DFT results

## gaseous Hf(vinyl)(NMe2)3⁺, doublet, cation of: tris(dimethylamido)(vinyl)hafnium
ωB97X-D3(BJ) results
Hirshfeld spin population per dimethylamido ligand (lowest value): 0.00
highest Hirshfeld spin population of any NMe2 group: 0.90